Formula & Space group & Functional & Hole eff. mass (directional harmonic avg.) [m₀] \\
\hline
CsMg$_{2}$Cd$_{2}$P$_{3}$ & P4mm & r²SCAN & 0.649 \\